DFT results

With DFT-LDA, we obtain for Na2CdSi in F-43m (remark: doubtful: it includes the strain energy of another functional's geometry) a formation energy per atom of 0.0 eV atom⁻¹.

Calculations on monoclinic InGa2Al2Sb4As in Cm with DFT (PBE) yield a formation energy per atom of -0.2 eV atom⁻¹.

Calculations on cubic Li3Ag in Fm-3m with DFT (PBEsol) yield a formation energy per atom of -0.1 eV atom⁻¹.

Calculations on hexagonal VTaC2 in P-6 with r2SCAN meta-GGA (remark: doubtful: it includes the strain energy of another functional's geometry) yield a formation energy per atom of -0.1 eV atom⁻¹.

Calculations on rhombohedral Hf8BN3O4 in R-3m with MACE-MPA-0 (machine-learned potential) yield a formation energy per atom of -2.0 eV atom⁻¹.

Calculations on rhombohedral Mg4AlSb in R-3m with SevenNet-0 (machine-learned potential) yield a formation energy per atom of -0.1 eV atom⁻¹.

With PET-OMAD-S (machine-learned potential), we obtain for trigonal GaVC2 in P3m1 a formation energy per atom of 0.4 eV atom⁻¹.

With r2SCAN meta-GGA, we obtain for monoclinic TiV3O8 in P2/m (remark: doubtful: it includes the strain energy of another functional's geometry) a formation energy per atom of -2.8 eV atom⁻¹.

In the lab, CsNC (Pm-3m) shows a formation enthalpy of -27 kcal/mol (298 K). Calculations on orthorhombic CsNC in Amm2 with MACE-MPA-0 (machine-learned potential) yield a formation energy per atom of -0.4 eV atom⁻¹.

With r²SCAN+rVV10, we obtain for a sheet of ScGeBiTe4 in R3m (1 layer) a formation energy per atom of -0.5 eV atom⁻¹.

Calculations on orthorhombic SnHfGeSiO8 in Pmmm with DFT (PBEsol) (remark: doubtful: it includes the strain energy of another functional's geometry) yield a formation energy per atom of -2.3 eV atom⁻¹.

With r2SCAN meta-GGA, we obtain for monoclinic Ga2AlSb3 in Cm (remark: doubtful: it includes the strain energy of another functional's geometry) a formation energy per atom of -0.2 eV atom⁻¹.

With DFT (PBEsol), we obtain for tetragonal Si5C2Ge3 in I-4m2 a formation energy per atom of 0.2 eV atom⁻¹.

Calculations on monoclinic AlInPSb in Cm with PET-MAD-S 1.6 (machine-learned potential) yield a formation energy per atom of -0.3 eV atom⁻¹.

Calculations on K4NaCl5 in R-3m with PET-OMAD-S (machine-learned potential) yield a formation energy per atom of -1.9 eV atom⁻¹.

When WO3 (monoclinic, P21/c) is measured, the formation enthalpy is -842.7 kJ/mol (298 K). Calculations on hexagonal WO3 in P6/mmm with r2SCAN meta-GGA yield a formation energy per atom of -2.3 eV atom⁻¹.